X2-Sc2SiO5 in C2/c by r2SCANh, of the electrons alone, at long wavelengths → birefringence 0.026, real part of the refractive index 1.860; vs measured: refractive index = 1.84 (monoclinic C2/c, single crystal, middle principal value)
L21 Co$_2$TaAl by DFT (r2SCAN) → average interband ε$_2$ from 800 to 2500 nm 12.7, volume-normalized absorption cross-section of a small spherical particle in water, averaged over λ = 700–1350 nm 3.9 μm² per μm³, volume-normalized absorption cross-section of a small spherical particle in water, averaged over λ = 400–700 nm 4.9 μm² per μm³
trirutile-type magnesium ditantalate by DFT (r2SCAN) → rigidity modulus 102 GPa, elastic modulus (E) 260 GPa
wurtzite-derived orthorhombic zinc tin nitride in Pna2$_1$ by r2SCAN+rVV10 → D$_{calc}$ 6.59 g/cm³, formation energy with respect to competing phases -107 meV atom⁻¹, energy of cohesion 3.84 eV/atom